crystal & case & theory & transition-state O–H bond length for the bond being broken [angstrom] & transition-state imaginary-mode wavenumber with immobile slab atoms, sign dropped [cm⁻¹] & net Bader charge of the adsorbate at the transition state [e] & zero-point vibrational energy correction to the forward reaction barrier [eV] \\
\hline
HCOOH* → HCOO* + H* on Rh(211) already carrying 5.6 × 10¹⁴ Cl adatoms/cm² & cell cross-section 1.07 nm^2 & rev-vdW-DF2 & 1.62 & 266 & -0.38 & -0.21 \\